Computed values

- H-passivated Si(110) with a single H bonded to every outermost Si atom, reaction B2H6 → B2H5* + H* (opening one of the surface's Si-Si bonds), 1.25 nm² cell: r2SCAN+rVV10 B-Si distance at the transition state (a bond that the reaction forms) 2.31 Å, H-Si distance at the transition state (a bond that the reaction forms) 2.53 Å, B-H distance at the transition state (a bond that the reaction breaks) 1.32 Å, Si-Si distance at the transition state (a bond that the reaction breaks) 3.49 Å, lower bound on the transition state's imaginary frequency 354 cm-1
- clean Si(001)-2×1, with one As atom in the nearest like top site that isn't bonded to the site, reaction BH3(g) → BH2* + H* (dissociative adsorption) at the two atoms of one dimer (bare Si and bare Si), 2.36 nm² cell: r2SCAN+rVV10 B-Si distance at the transition state (a bond that the reaction forms) 1.98 Å, H-Si distance at the transition state (a bond that the reaction forms) 1.53 Å, B-H distance at the transition state (a bond that the reaction breaks) 1.89 Å, lower bound on the transition state's imaginary frequency 299 cm-1
- otherwise H-covered 4H-SiC(0001), reaction B(CH3)3(g) → B(CH3)2* + CH3* (dissociative adsorption) at two neighbouring top atoms (bare Si and bare Si), 0.98 nm² cell: r2SCAN+rVV10 B-Si distance at the transition state (a bond that the reaction forms) 2.09 Å, C-Si distance at the transition state (a bond that the reaction forms) 2.19 Å, B-C distance at the transition state (a bond that the reaction breaks) 1.79 Å, lower bound on the transition state's imaginary frequency 396 cm-1